Simulation summary

hybrid DFT (HSE06) predicts that SrSn2Sb2 (#166) has a calculated band gap with spin-orbit coupling of 0.00 eV.

r²SCAN+rVV10 shifted to the HSE06 gap predicts that GdScCl6 (#5) has an onset of direct absorption at 1 per μm of 5.37 eV, a calculated onset above band gap of 0.16 eV, an onset of direct absorption at 10 per μm of 5.62 eV, a direct absorption at 589 nm of 0.00 per μm and an efficiency of an ideal solar cell 0.5 μm thick by direct absorption of 0.0 %.